Simulation summary

Calculations on a (010) surface slab of NiPdSi$_{2}$ (slab thickness of about 12 Å, surface indexed in the ordered cell) with optB88-vdW yield a density of states within about 0.2 eV of the Fermi level of 0.449 states/eV per atom.
With GFN1-xTB (tight binding), we obtain for ordered CuBr$_{0.25}$Cl$_{0.75}$ in P$\bar{4}$3m an electron effective mass of 0.39 electron masses.
Calculations on a (001) surface slab of copper (approximately 11 Å thick) with DFT (PBE) (remark: doubtful) yield a density of states within about 0.2 eV of the Fermi level of 0.289 states/eV per atom.
With DFT (PBEsol), we obtain for a neutral As-on-Ga antisite in In2GaAs3 in P3m1 (24-atom cell) a mean outward shift of the defect site's first shell of neighbours of 0.067 Å and a largest shift of a host atom of 0.113 Å.